{"compound": "Na₃AsS₃", "space_group": "R3c, no. 161", "method": "PBEsol", "hole effective mass (harmonic mean over directions) [m_0]": 1.343, "GH [GPa]": 13.55, "Young's modulus (Voigt–Reuss–Hill average) [GPa]": 34.31, "single-crystal elastic constant C11 [GPa]": 52.58, "single-crystal elastic constant C12 [GPa]": 22.28}
{"compound": "demicheleite-(Br) (BiSBr)", "space_group": "Pnma, no. 62", "system": "+2.25% uniaxial strain along [010], other dimensions held", "method": "LDA", "hole effective mass (harmonic mean over directions) [m_0]": 0.661, "energy relative to the unstrained structure [meV atom⁻¹]": 2.813, "longitudinal stress in uniaxial tension (+) or compression (−) [GPa]": 1.521}
{"compound": "ordered Ge₀.₂Si₀.₈C", "space_group": "I-4m2, no. 119", "system": "+2.4% uniaxial strain along [110], other dimensions held", "method": "GFN1-xTB (tight binding)", "remark": "doubtful", "hole effective mass (harmonic mean over directions) [m_0]": 0.688}
{"compound": "NaMnBi", "space_group": "P4/nmm, no. 129", "system": "+1.5% biaxial strain in the (110) plane, other dimensions held", "measured": "unstrained NaMnBi (PbFCl type, P4/nmm): ordered moment = 4.58 μB (for Mn, extrapolated to 0 K)", "method": "PBE", "hole effective mass (harmonic mean over directions) [m_0]": 0.242, "max. atomic spin moment ms [Bohr magnetons]": 3.745, "energy relative to the unstrained structure [meV atom⁻¹]": 1.905, "average in-plane stress (tensile positive) [GPa]": 0.866}
{"compound": "LaLuGeI₂", "system": "nanosheet, +2.4% biaxial strain in its plane", "method": "PBE", "hole effective mass (harmonic mean over directions) [m_0]": 0.445}
{"compound": "Ba₃Ti₂SnO₉", "space_group": "Cmmm, no. 65", "system": "+1.2% uniaxial strain along [100]", "method": "r2SCAN", "remark": "doubtful", "hole effective mass (harmonic mean over directions) [m_0]": 1.253}
{"compound": "Pb₂TiSnO₆", "space_group": "Pmm2, no. 25", "method": "LDA", "hole effective mass (harmonic mean over directions) [m_0]": 0.546}
{"compound": "NaBiO₂", "space_group": "C2/m, no. 12", "method": "PBEsol", "hole effective mass (harmonic mean over directions) [m_0]": 4.787}
{"compound": "YCl3", "space_group": "P63/m", "system": "-2.4% uniaxial strain along [0001]", "method": "PBEsol", "remark": "doubtful", "hole effective mass (harmonic mean over directions) [m_0]": 1.158}
{"compound": "AlBN₂", "space_group": "P3m1, no. 156", "system": "at 8 GPa", "method": "AM05", "hole effective mass (harmonic mean over directions) [m_0]": 0.876}
{"compound": "ordered ZnS₀.₅Se₀.₅", "space_group": "Cm, no. 8", "method": "r2SCAN", "hole effective mass (harmonic mean over directions) [m_0]": 0.406}
{"compound": "Ga₆PAs₅", "space_group": "Cm, no. 8", "system": "-0.75% biaxial strain in the (001) plane", "method": "PBE", "hole effective mass (harmonic mean over directions) [m_0]": 0.074, "energy relative to the unstrained structure [meV atom⁻¹]": 1.393, "average in-plane stress (tensile positive) [GPa]": -1.167}
{"compound": "ordered PbZr₀.₅Ti₀.₅O₃", "space_group": "Pmm2, no. 25", "system": "+3% biaxial strain in the (001) plane", "method": "r2SCAN", "remark": "doubtful: the cells may differ in a second way, such as a distortion that only some of them made, so their differences needn't come from the stated change", "hole effective mass (harmonic mean over directions) [m_0]": 0.594}
{"compound": "ordered W₀.₅Mo₀.₅Se₂", "space_group": "P-6m2, no. 187", "system": "+1.6% biaxial strain in the (0001) plane", "method": "TASK", "hole effective mass (harmonic mean over directions) [m_0]": 0.709}
{"compound": "MgY2S4", "space_group": "P-6m2", "method": "MS2", "hole effective mass (harmonic mean over directions) [m_0]": 2.095}
{"compound": "AlTaN₂O", "space_group": "C2/m, no. 12", "system": "+2.4% biaxial strain in the (001) plane, other dimensions held", "method": "PBEsol", "hole effective mass (harmonic mean over directions) [m_0]": 0.844, "energy relative to the unstrained structure [meV atom⁻¹]": 19.58, "average in-plane stress (tensile positive) [GPa]": 10.90}
{"compound": "Li₂PBiO₆", "space_group": "R3, no. 146", "method": "PBEsol", "remark": "doubtful", "hole effective mass (harmonic mean over directions) [m_0]": 3.204}
{"compound": "ZrSiC₂", "space_group": "P6₃mc, no. 186", "method": "LDA", "hole effective mass (harmonic mean over directions) [m_0]": 0.698}
{"compound": "ordered Mg₀.₅Zn₀.₅O", "space_group": "P3m1, no. 156", "system": "+2% biaxial strain in the (10-10) plane, other dimensions held", "method": "PBEsol", "remark": "doubtful", "hole effective mass (harmonic mean over directions) [m_0]": 0.719}
{"compound": "In₃Al₂BN₆", "space_group": "P3m1, no. 156", "method": "LAK", "hole effective mass (harmonic mean over directions) [m_0]": 0.491}
{"compound": "SnCdO₂", "space_group": "P4mm, no. 99", "system": "on the lattice of SnZnO2", "method": "mBJ", "remark": "doubtful", "hole effective mass (harmonic mean over directions) [m_0]": 1.306}
{"compound": "Pb₂CO₃Br₂", "space_group": "P4/mbm, no. 127", "system": "at 7.5 GPa", "method": "LAK", "hole effective mass (harmonic mean over directions) [m_0]": 0.702}
{"compound": "KZnLuH₆", "space_group": "P3m1, no. 156", "method": "PBEsol", "hole effective mass (harmonic mean over directions) [m_0]": 0.371}
{"compound": "ordered In₀.₂₅Sc₀.₅Al₀.₂₅N", "space_group": "P-4m2, no. 115", "system": "+0.75% biaxial strain in the (001) plane", "method": "LDA", "remark": "doubtful", "hole effective mass (harmonic mean over directions) [m_0]": 6.748}
{"compound": "HAlO₂", "system": "nanosheet", "method": "PBEsol", "hole effective mass (harmonic mean over directions) [m_0]": 0.750}
{"compound": "ordered Sn₀.₅Si₀.₅O₂", "space_group": "F-43m, no. 216", "method": "PBE", "remark": "doubtful", "hole effective mass (harmonic mean over directions) [m_0]": 2.542}
{"compound": "InPS₂Te₂", "space_group": "C2, no. 5", "system": "-2% biaxial strain in the (001) plane", "method": "PBE+D3(BJ)", "hole effective mass (harmonic mean over directions) [m_0]": 0.663, "energy relative to the unstrained structure [meV atom⁻¹]": 2.560, "average in-plane stress (tensile positive) [GPa]": -0.707}
{"compound": "Zr₄O₇Se", "space_group": "Pmm2, no. 25", "method": "r2SCAN", "hole effective mass (harmonic mean over directions) [m_0]": 0.915}
{"compound": "Ge2HfZrO6", "space_group": "I4mm", "system": "at 6 GPa", "method": "r2SCAN", "hole effective mass (harmonic mean over directions) [m_0]": 0.684}
{"compound": "BaH₂GeO₄", "space_group": "I-42d, no. 122", "system": "at 6 GPa", "method": "r2SCAN", "remark": "doubtful", "hole effective mass (harmonic mean over directions) [m_0]": 4.727}
{"compound": "ordered Sn₀.₇₅Si₀.₂₅O₂", "space_group": "R-3, no. 148", "system": "+1.6% biaxial strain in the (0001) plane", "method": "vdW-DF2", "hole effective mass (harmonic mean over directions) [m_0]": 2.381}
{"compound": "Ba2In2O5", "space_group": "Ima2", "system": "-0.75% uniaxial strain along [100]", "method": "PBEsol", "remark": "doubtful", "hole effective mass (harmonic mean over directions) [m_0]": 0.712}